DFT results

r²SCAN predicts that IrNbTa(001) surface (Cmm2) has an Ead (intact CH₄, r2SCAN) of -0.27 eV.